Simulation summary

We ran HSE06+rVV10 on r²SCAN+rVV10 geometries on lone antimony atom on a free-standing one-layer 1H-MoSe2 membrane with a small pore of two neighbouring missing Se columns (adatom at its adsorption site, supercell with 77 sheet atoms) and found that its HOMO energy referenced to vacuum at the atom-bearing face is -5.58 eV and its ε_LUMO relative to E_vac on the atom's side is -4.80 eV.
When the S monovacancy in 4% biaxially tensile-strained freestanding single-layer 2H-MoS2 is calculated with r²SCAN+rVV10, the favored charge state with the Fermi energy at the gap centre is 0.00 e.
When N adlayer on the mixed Co/Si-terminated CoSi2(110) surface (lateral cell area: 1.21 nm²) is calculated with optB88-vdW//rev-vdW-DF2 (remark: not checked against measurements; the surface itself rearranges; lies above a mixture of thinner and denser layers in rev-vdW-DF2; may be far too high, as forms that rebuild the surface were set aside), the average formation energy per adsorbate at a coverage of 9.9 nm⁻², relative to gas-phase N2 is -0.52 eV and the average formation energy per adsorbate at a coverage of 13.2 nm⁻², relative to gas-phase N2 is -0.53 eV.
When wurtzite ZnO with Mg on 66.7% of the cation sites ((0001) film at -2% biaxial strain, one quasi-random Mg32Zn16O48 cell, lowest unconstrained path found for polarization reversal in 48 formula units) is calculated with r²SCAN (remark: not checked against measurements), the barrier height for polarization switching is 64.5 meV per formula unit.
We ran ωB97X-D3(BJ) on the gas-phase reaction CH3CH2OH + Si(OH)(OSiH3)3 → H2O + Si(OSiH3)3(OCH2CH3) (second reactant: a molecular model of a lone silanol; surface modeled: silica) and found that its ΔS‡ (298 K, 1 bar, singlet path, vs. separated reactants) is -229.2 J/(mol K) and its ΔZPE‡ (singlet, relative to separated reactants) is 2.6 kJ/mol.
When interstitial Zn in diamond cubic Si (Fd-3m) (charge +1, 1 unpaired electron, no free-carrier scattering, 1e20 defects/cm³) is calculated with HSE06 (partly with r²SCAN force constants) + T-matrix and Boltzmann transport (remark: the same calculation in r2SCAN missed its lab check on dopants that give free carriers; leaves out scattering by the defect's spin or reorientation), the lattice thermal conductivity at 300 K with defect scattering from force-constant changes only (defect mass neglected) is 135 W m-1 K-1.
We ran r²SCAN+rVV10 on O vacancy near the amorphous La2O3/amorphous SiO2 interface (1.8 Å into the amorphous La2O3 from interface 1, total charge 0, reaction: the O vacancy + H2 → 2 H on its cations) (remark: one path at one site in one model; the products have a lower arrangement; a lower spin state wasn't relaxed; not checked against measurements) and found that its barrier height for the reverse reaction is 2.40 eV and its reaction energy is -2.21 eV.
When the gas-phase dissociation Pt(acac)2 → Pt(acac) + acac (acac: acetylacetonato) is calculated with B2GP-PLYP-D3(BJ)//ωB97X-D3(BJ) (remark: not checked against measurements), the BDE(0 K) is 5.03 eV.
We ran transition-state theory on optB88-vdW//r²SCAN+rVV10 (no better than guessing on published processes) on the initial uptake of Hf(NO3)4 after the inhibitor acetylacetone (enol) (100 Pa; a layer with a one-molecule gap in each cell wherever it stays) on clean W(110) compared with amorphous SiO2 with an OH density of 4.1 nm⁻² (precursor partial pressure 10 Pa) (remark: r2SCAN+rVV10 missed its lab check on sticking probabilities; first steps on ideal surfaces, not a film's selectivity; one patch of a glass that a learned potential made; the slab has a lower form; this approach missed its lab check on selectivity; uptake on W(110) may be too high) and found that its log10 of the uptake selectivity for W(110) over SiO2 (ratio of rates) at 250 °C is 2.4 and its log10 of the uptake selectivity for W(110) over SiO2 (ratio of rates) at 350 °C is 3.0.
We ran LDA on wurtzite AlN with Y on 16.7% of the cation sites ((0001) film at +2% biaxial strain, one quasi-random Al40Y8N48 cell, single domain) (remark: not checked against measurements) and found that its elastic stiffness C11 is 291 GPa, its elastic stiffness C12 is 125 GPa, its elastic stiffness C13 is 117 GPa, its elastic stiffness C33 is 242 GPa and its elastic stiffness C44 is 103 GPa.
We ran LAK ΔSCF on r²SCAN geometries on an O atom (neighbours Zn at 1.92 Å (which has 4 O), Zn at 1.97 Å (4 O), Zn at 2.13 Å (4 O), In at 2.17 Å (6 O)) in amorphous InGaZnO4 of low density (5.24 g/cm³) (defect-free, quenched sample 5) (remark: not checked against measurements; a learned potential made the glass) and found that its O 1s XPS binding energy shift vs. the mean over O atoms in the defect-free film is -0.42 eV.
We ran rev-vdW-DF2 on the dissociation of adsorbed CH2NH2 into adsorbed CH2NH and H on Si/Ti-terminated C54 TiSi2(131) (a < b < c setting) (remark: this method missed its lab check) and found that its activation energy (Ea) relative to the adsorbed reactant state is 0.93 eV.